Simulation summary

AM05 predicts that a neutral nickel antisite on the cobalt site in NbCo$_4$Ni (F$\bar{4}$3m, no. 216) (24-atom cell) has an average DOS within approximately ±0.4 eV of the Fermi level of 1.463 states/eV per atom, a spin polarization ratio near the Fermi energy of -55.51 %, a net spin magnetization integrated over the cell of 16.58 Bohr magnetons and a largest on-site spin moment of 1.180 Bohr magnetons.
r2SCAN+D3(BJ)-ATM gives Mg4Cu2Zn (R-3m) an average volume per atom of 17.2 Å3/atom.
PET-MAD-S 1.6 (machine-learned potential) gives a neutral C interstitial in TaP (I41md) (36-atom cell, Ta-rich) an E$_{form}$ of 3.19 eV.
r2SCAN meta-GGA predicts that a neutral Al-on-Mn antisite in Mn2Cr3AlS8 (R-3m) (28-atom cell) has an average outward movement of the atoms coordinating the defect site of -0.081 angstrom and a largest host-atom relaxation distance of 0.091 angstrom.
r2SCAN meta-GGA predicts that Co4CuAg5Al4 (P-1) has an average volume per atom of 13.9 Å3/atom.
PBEsol+SOC gives a substitutional gold impurity at the cobalt site in Ta$_3$Co (Pm$\bar{3}$n, no. 223) (1 in 8) an average DOS within approximately ±0.4 eV of the Fermi level of 0.854 states/eV per atom.
GGA-PBEsol predicts that the (100) surface of AgSnMnTe3 (P21/m) (15.1 Å film) has a mean NN distance of 2.756 angstrom, a film thickness t from the outermost nuclear positions of 14.74 angstrom and a min. internuclear distance of 2.676 angstrom.
r2SCAN meta-GGA gives a neutral niobium vacancy defect (next to 12 Nb and 2 V) in Nb$_7$V (I4/mmm, no. 139) (32-atom cell) a largest host-atom relaxation distance of 0.138 angstrom.
HSE06 hybrid DFT gives Cr$_3$W$_3$Pt$_2$ (R32, no. 155) an average DOS within approximately ±0.4 eV of the Fermi level of 0.497 states/eV per atom, a spin polarization ratio near the Fermi energy of 17.09 % and a largest on-site spin moment of 2.526 Bohr magnetons.
GGA-PBEsol gives Ta$_2$MoAlN$_2$ (P4/nmm, no. 129) an average DOS within approximately ±0.4 eV of the Fermi level of 0.317 states/eV per atom.
r2SCAN meta-GGA gives a neutral nickel vacancy defect (12-fold site) in LaNi$_6$Si$_4$ (P$\bar{6}$m2, no. 187) (33-atom cell) an average outward movement of the atoms coordinating the defect site of -0.011 angstrom and a largest host-atom relaxation distance of 0.105 angstrom.
r2SCAN meta-GGA gives Ti$_4$Fe$_3$Rh (P4/mmm, no. 123) (remark: doubtful) a lattice constant a of 2.997 angstrom, a c of 12.09 angstrom, a mass per unit volume of 7.066 g/cm3, a mean NN distance of 2.571 angstrom and a Rh–neighbour distance averaged over the 14 closest atoms of 2.820 angstrom.